Computed values

When PdIrSi2 (space group Pmn21) is calculated with r2SCAN (remark: doubtful: it includes the strain energy of another functional's geometry), the formation energy is -0.7 eV/atom.

We ran LDA on Mg2SSe (space group R3m) and found that its formation energy is -1.4 eV/atom.

When ZrHfCN (space group R3m) is calculated with PBEsol (remark: doubtful: it includes the strain energy of another functional's geometry), the formation energy is -1.6 eV/atom.

We ran PET-OMAD-S (machine-learned potential) on Nb3C2I (space group P-3m1) and found that its formation energy is -0.5 eV/atom.

We ran PET-OMat-S (machine-learned potential) on CSi4 (space group C2/m) and found that its formation energy is 0.4 eV/atom.

We ran r2SCAN+D4 on a free-standing 2D crystal of GaIn2S4 (space group P3m1) (1-layer) (remark: doubtful: it includes the strain energy of another functional's geometry) and found that its formation energy is -0.7 eV/atom.

We ran WC on ordered Hf0.25Ti0.75S2 (space group Cmmm) and found that its formation energy is -1.5 eV/atom.

When Ca3Ag3Sb2As (space group P-62m) is calculated with r2SCAN (remark: doubtful: it includes the strain energy of another functional's geometry), the formation energy is -0.8 eV/atom.

When β-In2CdSe4 (space group I-4) is calculated with r2SCAN (remark: doubtful: it includes the strain energy of another functional's geometry), the formation energy is -0.7 eV/atom.

When a sheet of MoPBr (space group P63mc) (1 layer) is calculated with PBE+D3(BJ), the formation energy is -0.1 eV/atom.

When CSi3 (space group R3m) is calculated with PET-OMAD-S (machine-learned potential), the formation energy is 0.2 eV/atom.

We ran PBE+D3(BJ) on Ta2PdS2Se4 (space group C2/m) and found that its formation energy is -0.8 eV/atom.

We ran r2SCAN on Ga5Ba (space group P6/mmm) and found that its formation energy is -0.3 eV/atom.

In the lab, HfCl4 (P2/c) shows a formation enthalpy of -991.6 kJ/mol. We ran PET-OMat-S+D3(BJ) (machine-learned potential) on HfCl4 (space group P2/c) and found that its formation energy is -2.1 eV/atom.

When ordered Ge0.5Si0.5O2 (space group C2) is calculated with r2SCAN, the formation energy is -2.4 eV/atom.

When Ag2In3 (space group P-3m1) is calculated with PBEsol, the formation energy is 0.0 eV/atom.

We ran PBE on NbTi2CN2 (space group Immm) and found that its formation energy is -1.3 eV/atom.

We ran PBEsol on orthorhombic SnTi3 and found that its formation energy is -0.4 eV/atom.

When SbGaSe2Te (space group Cm) is calculated with PET-OMAD-S (machine-learned potential) (remark: doubtful: it includes the strain energy of another functional's geometry), the formation energy is -0.2 eV/atom.

When Al2AsI (space group Cm) is calculated with LDA (remark: doubtful: it includes the strain energy of another functional's geometry), the formation energy is -0.3 eV/atom.

When Pd3Rb2Se4 (space group Fddd) is calculated with revPBE (remark: doubtful: it includes the strain energy of another functional's geometry), the formation energy is -0.7 eV/atom.

We ran SevenNet-l3i5 (machine-learned potential) on GeBi2S2Te2 (space group R3m) (remark: doubtful: it includes the strain energy of another functional's geometry) and found that its formation energy is -0.2 eV/atom.

When Si6Ge5C (space group P1) is calculated with PBE (remark: doubtful: it includes the strain energy of another functional's geometry), the formation energy is 0.2 eV/atom.

When V2Nb2CN3 (space group Cm) is calculated with r2SCAN (remark: doubtful: it includes the strain energy of another functional's geometry), the formation energy is -1.0 eV/atom.